Computed values

At the ωB97M-V/SMD//B3LYP-D4 level, the aqueous cleavage of the Si-O bond of Si(OH)2F-OSiH3 (a cluster model of SiO2) by water (2 further explicit waters, in pure water, associative path) (remark: this method missed its lab check) shows an Eel(INT3, adduct) − Eel(separated reactants) of -15.2 kJ mol⁻¹, an electronic energy of the fourth saddle point (Si–O dissociation step) relative to the separated-reactant asymptote of -11.7 kJ mol⁻¹ and an electronic energy of the product complex relative to the isolated reactants of -35.4 kJ mol⁻¹.
According to ωB97M-V/SMD//B3LYP-D4, the Ti–O bond-breaking reaction in the etching of TiO2 by aqueous HF2⁻ with NH4⁺, modeled by the Ti(OH)3-OTi(OH)3 cluster (3 additional explicit water molecules, 1 M preassociated etchant, incoming ligand binds to the metal first) (remark: this method missed its lab check; includes the metal's uptake of water; the metal may hold too few waters; forms with a further bridge, which can be much lower, were left out) has an electronic energy of the third intermediate relative to the separated reactants, with the bond whole and a new group other than water on the metal of -148.1 kJ mol⁻¹ and an electronic energy of the fourth saddle point (Ti–O dissociation step) relative to the separated-reactant asymptote of -107.6 kJ mol⁻¹.